DFT results

AlClI3(a) → AlClI2(a) + I(a) on CoAl(110)-Al/Co was studied in harmonic transition-state theory on rev-vdW-DF2 (remark: this method missed its lab check on barriers; an adsorbate has partly split; the saddle is mainly another motion than the bond's breaking), where its log10(k_rev/s⁻¹) at 300 °C, per site at unit coverages equals -3.2. orthorhombic TaRuTe4 (Pmn21, orthorhombic) (r2SCAN structure, axes a < b < c) was studied in DFT-PBEsol (remark: without dispersion, so weakly bound layers or chains may lie too far apart), where its average carrier speed at the Fermi level equals 2.57 ×10⁵ m/s. An O atom (bonded to 1 In and 3 Zn; 3.24 Å from the defect) at an O vacancy (charge +2; the missing O was bonded to 1 Ga and 2 Zn; nearest metals Zn at 2.4 Å, Zn at 2.5 Å, Ga at 3.0 Å, Zn at 3.6 Å and Zn at 3.6 Å) in amorphous In-Ga-Zn-O (In:Ga:Zn = 1:1:2) was studied in DFT-r2SCAN (remark: such values missed their lab check; a learned potential made the glass), where its NQCC C_Q for ¹⁷O equals 1.54 MHz and its electric field gradient asymmetry parameter equals 0.49. Copper at an interstitial site in monoclinic HfO2 (P21/c, monoclinic) (in the lowest form on its migration path) was studied in DFT-PBEsol (remark: not checked against measurements), where its relaxation volume of the defect with charge +1, electron chemical potential at the VBM equals 5.3 Å^3 and its charge-state +1 relaxation volume, Fermi level pinned to the conduction band edge equals 6.8 Å^3. Interstitial Ir in β-Si3N4 (P63/m) (net spin 1 μB at charge -2 and 0 μB at charge -3, in a metastable form at charge -2) was studied in DFT-r2SCAN (remark: one charge is never the lowest (negative U); such values missed their lab check), where its Franck–Condon shift d_FC in charge state -2, from the geometry of charge state -3 equals 0.95 eV, its Huang–Rhys factor S for relaxation in charge state -2 from the geometry of charge state -3 equals 28, its ħω_eff, charge state q = -2, along the -2/-3 configuration coordinate equals 28 meV, its Franck–Condon shift d_FC in charge state -3, from the geometry of charge state -2 equals 1.24 eV, its Huang–Rhys factor S for relaxation in charge state -3 from the geometry of charge state -2 equals 34 and its ħω_eff, charge state q = -3, along the -2/-3 configuration coordinate equals 32 meV. Within rev-vdW-DF2//r2SCAN+rVV10, the reaction [C6H6N]* + Mo(MeCp)(CO)2(NO) → [C6H6N]Mo(MeCp)(CO)(NO)* + CO (Mo(MeCp)(CO)2(NO) = dicarbonyl(methylcyclopentadienyl)(nitrosyl)molybdenum) at a full inhibitor layer of aniline (bound by aniline + OH* → C6H6N* + H2O; 4.5 per nm²), less one molecule per cell, on amorphous Al2O3 with 7.2 OH per nm² (1.11 nm² cell) (remark: not checked against measurements; an unconfirmed saddle; one patch of a glass that a learned potential made; the slab has a lower form) is found to have an E_TS relative to the separated reactants of 1.79 eV and a transition-state energy relative to the adsorbed state of 2.33 eV. The reaction O-H* + AlMe2(OiPr) → O-AlMe2* + iPrOH (AlMe2(OiPr) = isopropoxodimethylaluminium) at a full inhibitor layer of (dimethylamino)trimethylsilane (bound by SiMe3(NMe2) + H* → SiC3H9* + C2H7N; 2.8 per nm²), less one molecule per cell, on amorphous SiO2 with 4.1 OH/nm² (1.45 nm² cell) was studied in ωB97M-V//r2SCAN+rVV10 (remark: not checked against measurements; one patch of a glass that a learned potential made; the slab has a lower form), where its ΔE, separated reactants → adsorbed products equals -1.62 eV and its reaction energy between isolated reactants and isolated products equals -0.91 eV. Within PBE0-D3(BJ)//ωB97X-D3(BJ), gaseous FeO2⁻ (sextet, anion of: iron dioxide) (remark: a ground state's spin is unsure) is found to have a ΔE_elec (quartet − sextet) of 0.09 eV and an electronic energy of the doublet state relative to the sextet state of 0.54 eV. tetragonal (P42/nmc) ZrO2 with Y on 6.25% of the cation sites and compensating vacancies on 1.56% of the O sites, with the dopants filling adjacent cation planes in turn, normal to the polar phase's b axis (stress-free, Zr30Y2O63 cell) was studied in DFT (LDA) (remark: the same calculation in r2SCAN+rVV10 missed its lab check), where its one third of the trace of the static dielectric tensor at fixed strain equals 36.8, its smallest eigenvalue of the static ε_r tensor at zero strain change equals 22.9, its intermediate principal static dielectric constant at constant strain equals 43.1 and its highest principal static k value at fixed strain equals 44.5. a homoepitaxial Al adatom on Al(100) was studied in r2SCAN+rVV10, where its nearest Al neighbor distance in the transition-state geometry of the most favorable hop equals 2.68 Å, its adatom z coordinate at the saddle point of the easiest hop, with the clean surface's topmost atom at z = 0 equals 2.18 Å and its abs(m_s) of the adatom from Hirshfeld partitioning, saddle point of the lowest-barrier hop equals 0.00 μB. Within PBEsol + Landauer transport, O at the grain boundary of a Σ7 (321)[-111] symmetric tilt bicrystal of bcc Mo (interstitial, 1.08 solute atoms per nm²) (remark: the same calculation in r2SCAN missed its lab check on pure metals' clean boundaries; may not be converged) is found to have a ΔRA relative to the clean boundary of 0.038 fΩ m², an ASR (area-specific resistance) of 0.776 fΩ m², an average electron reflection coefficient of 48.9 % and a G/A (Landauer) of 0.6298 ×10¹⁵ S/m². Within rev-vdW-DF2, the reaction Ti(HN(CH3)2)(N(CH3)2)2(NH2)(Cp)* → Ti(N(CH3)2)2(NH2)(Cp)* + HN(CH3)2* on N/Ti-terminated TiN(100) is found to have a length of the breaking Ti-N bond in the transition state of 2.92 Å, a magnitude of the imaginary vibrational wavenumber at the saddle point, slab kept rigid of 52 cm^-1, a Bader charge on the adsorbate in the transition state (net) of -0.68 e and a ZPE correction to E_a,fwd of -0.03 eV. Within transition-state theory on rev-vdW-DF2//r2SCAN+rVV10, the reaction SiHCl3(g) → SiHCl2* + Cl* (dissociative adsorption) at the two atoms of the upper terrace's last dimer (bare Si and bare Si) on stepped silicon (001)-(2×1) surface, rebonded SB edge structure, all other surface sites capped by H (4.73 nm² cell) (remark: r2SCAN+rVV10 missed its lab check on barriers; a bare dimer is flat rather than buckled in some state) is found to have a log rate (base 10, s⁻¹ per free site) with the gas at 1 Torr as the initial state, at 400 °C of 1.4, a log rate (base 10, s⁻¹ per free site) with the gas at 1 Torr as the initial state, at 600 °C of 1.4, a log rate (base 10, s⁻¹ per free site) with the gas at 1 Torr as the initial state, at 800 °C of 1.5, a log rate (base 10, s⁻¹ per free site) with the gas at 1 Torr as the initial state, at 1000 °C of 1.5, a log10 of the surface reaction rate constant in s⁻¹, starting from the adsorbed state, at 400 °C of 10.1 and a log10 of the surface reaction rate constant in s⁻¹, starting from the adsorbed state, at 600 °C of 10.4. Within transition-state theory on CCSD(T)//PBE0-D3(BJ), the gas-phase reaction SiMe(OMe)3 + HF → SiF(OMe)3 + CH4 (remark: not checked against measurements; the barrier from the reactants' complex may be much higher) is found to have a log10(k_obs/s⁻¹) under pseudo-first-order conditions, 100 Pa co-reactant, 200 °C of -14.3, a log10(k_obs/s⁻¹) under pseudo-first-order conditions, 100 Pa co-reactant, 300 °C of -11.4 and a log10(k_obs/s⁻¹) under pseudo-first-order conditions, 100 Pa co-reactant, 400 °C of -9.4. A substitutional silicon impurity at the zirconium site in monoclinic ZrO2 (charge -1, spin 1/2, about C1 symmetry, nucleus: O with 3 Zr at 2.08 to 2.18 Å, 2.69 Å from the atom with the most spin) was studied in DFT-HSE06, where its smallest-magnitude principal value of the ¹⁷O hyperfine tensor equals -21.8 MHz, its ¹⁷O A-tensor eigenvalue of intermediate magnitude equals -21.9 MHz, its ¹⁷O A-tensor eigenvalue of largest magnitude equals -32.3 MHz and its core correction A_1c to the ¹⁷O Fermi-contact hyperfine coupling equals 2.20 MHz. Within transition-state theory with Eckart tunneling on r2SCAN-D4//ωB97X-D3(BJ), the gas-phase abstraction Ni(dmap)2 + OH → Ni(CH3N(CH3)CH2CH(CH2)O)(dmap) + H2O (dmap: 1-dimethylamino-2-propoxide) (remark: not checked against measurements; overstated, as the saddle lies below the reactants) is found to have a log₁₀[k_∞(100 °C)/(cm³ molec⁻¹ s⁻¹)] of -9.3, a log₁₀[k_∞(200 °C)/(cm³ molec⁻¹ s⁻¹)] of -9.3, a log₁₀[k_∞(300 °C)/(cm³ molec⁻¹ s⁻¹)] of -9.6 and a log₁₀[k_∞(400 °C)/(cm³ molec⁻¹ s⁻¹)] of -10.0.